{"formula": "aqueous conversion of [Cu(C2H7O7P2)(H2O)4]⁺ (octahedral, doublet, ligand bound by 1 alcohol OH and 1 phosphoryl O, protonated at coordinated alcohol O and phosphoryl O ×3) to [Cu(C2H7O7P2)(H2O)4]⁺ (square pyramidal, doublet, ligand bound by 1 phosphoryl O, protonated at alcohol O and phosphoryl O ×3)", "case": "ligand, in any protonation state: 1-hydroxyethane-1,1-diphosphonate", "xc": "r2SCAN-D4/SMD//B3LYP-D4 with no outer waters", "remark": "not checked against measurements", "standard Gibbs energy change at 25 °C [kJ/mol]": 10.3}
{"formula": "aqueous conversion of [TiOCl3(H2O)2]⁻ (distorted octahedral, singlet) to [TiOCl3(H2O)]⁻ (square pyramidal, singlet)", "case": "equation balanced using liquid H2O", "xc": "r2SCAN-D4/SMD//B3LYP-D4 with no outer waters", "remark": "not checked against measurements", "standard Gibbs energy change at 25 °C [kJ/mol]": -3.4}
{"formula": "aqueous conversion of [NiCl3(H2O)3] (octahedral, doublet) to [NiCl3(H2O)2] (square pyramidal, doublet)", "case": "equation balanced using liquid H2O", "xc": "r2SCAN-D4/SMD//B3LYP-D4 with no outer waters", "remark": "not checked against measurements; spin-contaminated", "standard Gibbs energy change at 25 °C [kJ/mol]": 21.9}
{"formula": "the aqueous conversion of [Zr(C6H5O7)(OH)(H2O)4] (square antiprismatic, singlet, ligand bound by 1 alcohol O and 2 carboxyl O, protonated at carboxyl O) to [Zr(C6H6O7)(OH)2(H2O)] (octahedral, singlet, ligand bound by 1 alcohol OH and 2 carboxyl O, protonated at carboxyl O and coordinated alcohol O)", "case": "balanced by liquid water; ligand, in any protonation state: citrate", "xc": "LC-ωPBE-D3(BJ)/SMD//B3LYP-D4 with no outer waters", "remark": "not checked against measurements", "standard Gibbs energy change at 25 °C [kJ/mol]": -15.7}